1. a shorted capacitor of tetragonal (P4mm) BaTiO3 (001) between Pt(001) electrodes, 17 cation planes thick, ending in BaO, fcc Pt strained to fit the film, abrupt single-domain model, with Sr in place of all the outermost cations at its top interface, polarized away from the top interface, at the interface that the polarization points away from: r2SCAN+rVV10 (remark: not checked against measurements) N_contacts/A for O(film)–Pt(electrode) 6.4 per nm², minimum O(film)–Pt(electrode) interatomic distance d_min 2.06 Å, average O(film)–Pt(electrode) contact distance 2.06 Å, N_contacts/A for Sr(film)–Pt(electrode) 31.8 per nm², minimum Sr(film)–Pt(electrode) interatomic distance d_min 2.86 Å, average Sr(film)–Pt(electrode) contact distance 3.55 Å